Task: estimate the hybrid DFT (HSE06) result for C on O's site next to Ti on Hf's site in monoclinic HfO2 in P21/c.
Answer: total magnetisation (charge state +4) 0 μ_B, total magnetisation (charge state +2) 0 μ_B and total magnetisation (charge state -2) 0 μ_B

Task: estimate the hybrid DFT (HSE06) result for Sr(Zr)–Vac(O) in m-zirconia (remark: the host may rearrange around Sr_Zr–v_O(+2)).
Answer: total magnetisation (charge state +2) 0 μ_B

Task: estimate the hybrid DFT (HSE06) result for La(Hf)–Y(Hf) in ordered Hf₀.₅Zr₀.₅O₂ in No. 7 (ordered alloy).
Answer: total magnetisation (charge state 0) 0 μ_B and total magnetisation (charge state -2) 0 μ_B

Task: estimate the hybrid DFT (HSE06) result for the Sc(Ga) defect in hexagonal gallium nitride.
Answer: total magnetisation (charge state 0) 0 μ_B

Task: estimate the hybrid DFT (HSE06) result for B(Si)–Crᵢ in silicon-I.
Answer: total magnetisation (charge state +1) 4 μ_B and total magnetisation (charge state 0) 5 μ_B